According to LDA, Zn$_4$InGaO$_7$ (#194) (remark: doubtful: it includes the strain energy of another functional's geometry) has a formation enthalpy of -1.75 eV per atom.
At the MACE-MPA-0 (machine-learned potential) level, FeNiB (Ima2) shows a formation enthalpy of -0.25 eV per atom.
At the PET-MAD-S 1.6 (machine-learned potential) level, BaSrMg4Sb4 (P-3m1) shows a formation enthalpy of -0.96 eV per atom.
At the PBE level, ZnSnN$_2$ (#160) shows a formation enthalpy of 0.16 eV per atom.
According to r²SCAN, alpha-quartz GeO2 (P3221) (remark: doubtful: it includes the strain energy of another functional's geometry) has a formation enthalpy of -1.72 eV per atom. Measurements on it find a formation enthalpy of -131.7 kcal/mol (quartz type).
At the rev-vdW-DF2 level, AlB$_5$N$_4$P$_2$ (#8) shows a formation enthalpy of -0.49 eV per atom.
According to PET-OMat-S (machine-learned potential), CuGe$_2$ (#140) (initial space group Fmmm, No. 69) has a formation enthalpy of 0.13 eV per atom.
According to PBEsol, KAlZr2O6 (Amm2) has a formation enthalpy of -2.84 eV per atom.
At the r²SCAN level, Ba$_3$Hf$_2$SnO$_9$ (#123) (remark: doubtful: it includes the strain energy of another functional's geometry) shows a formation enthalpy of -3.35 eV per atom.
At the MACE-MPA-0 (machine-learned potential) level, Cd7Sb (P4/mmm) shows a formation enthalpy of 0.04 eV per atom.
According to r²SCAN+rVV10, BiTaC$_2$ (#160) has a formation enthalpy of 0.62 eV per atom.
At the PBEsol level, Li2CdSnGa2 (R3m) shows a formation enthalpy of -0.18 eV per atom.
According to PBE, YSc$_2$InN$_4$ (#67) (remark: doubtful: it includes the strain energy of another functional's geometry) has a formation enthalpy of -1.25 eV per atom.
At the PBEsol level, Ta$_6$AlSiC$_4$ (#187) shows a formation enthalpy of -0.62 eV per atom.
According to PBE, BaSrCuO$_3$ (#44) (remark: doubtful: it includes the strain energy of another functional's geometry) has a formation enthalpy of -1.95 eV per atom.
At the PBE+D3(BJ) level, InB3N2P2 (Pmm2) shows a formation enthalpy of 0.27 eV per atom.
At the PBEsol+D3 level, In8P3As5 (Pm) (remark: doubtful: it includes the strain energy of another functional's geometry) shows a formation enthalpy of -0.20 eV per atom.
According to PBE, eta-AuSn4 (Ccce) has a formation enthalpy of -0.07 eV per atom. In experiments on AuSn4 (phase not stated), the formation enthalpy is -9.25 kcal/mol (298.15 K).
According to MACE-MPA-0 (machine-learned potential), PbSnCl$_6$ (#51) (remark: doubtful: it includes the strain energy of another functional's geometry) has a formation enthalpy of -0.90 eV per atom.
According to RPBE, Ca$_2$ZrTiO$_6$ (#99) (remark: doubtful: it includes the strain energy of another functional's geometry) has a formation enthalpy of -2.95 eV per atom.
According to RPBE, Pb3HfTi2O9 (Pmm2) (remark: doubtful: it includes the strain energy of another functional's geometry) has a formation enthalpy of -2.19 eV per atom.
At the LDA level, W$_2$SSe$_3$ (#156) shows a formation enthalpy of -0.67 eV per atom.
According to SevenNet-0 (machine-learned potential), LuGaAl$_2$O$_6$ (#146) has a formation enthalpy of -2.87 eV per atom.
According to rev-vdW-DF2, GeBiSb$_3$S$_7$ (#156) has a formation enthalpy of -0.38 eV per atom.